Computed values

At the rSCAN level, a film, in (010) orientation, of ZrSi (thickness ≈ 8 Å) shows a density of states within about 0.2 eV of the Fermi energy of 0.427 states/eV per atom.

According to PBE, Sc9Al6C2N13 (space group Cm) (long dopant–dopant distance) (remark: doubtful: it includes the strain energy of another functional's geometry) has a pair interaction energy (negative = attractive) of -0.028 eV.

At the LDA level, Pb3SiGe2Cl18 (space group R32) (remark: doubtful: it includes the strain energy of another functional's geometry) shows a ΔH_mix relative to PbGeCl6 (P312) and PbSiCl6 (P312) of 0.020 meV atom⁻¹.

According to PET-OMat-S (machine-learned potential), Ga2Al3P2As3 (space group Imm2) has a volume per atom of 22 Å³ per atom.